* monoclinic Zn3BaSb3 (C2/m, #12): r2SCAN meta-GGA volume 29.0 Å³ per atom
* orthorhombic Mg4BaSi2 (Cmmm, #65): r2SCAN+rVV10 net magnetic moment 0.00 μB per atom